Calculated properties

With LAK on r²SCAN geometries, we obtain for a Ga atom (bonded to 4 O; 2.72 Å from the defect) at an O vacancy holding one H (charge -1; as H on metal; the missing O was bonded to 2 In and 1 Zn; nearest metals In at 2.1 Å, In at 2.1 Å, Zn at 2.2 Å, Zn at 2.7 Å and Zn at 3.6 Å) in InGaZnO₄ (amorphous, low density, 4.75 g/cm³) (remark: such values missed their lab check; a learned potential made the glass; metals trap two of the electrons, and in HSE06 such forms are almost never as stable as charge +1) a ⁷¹Ga C_Q of 15.0 MHz.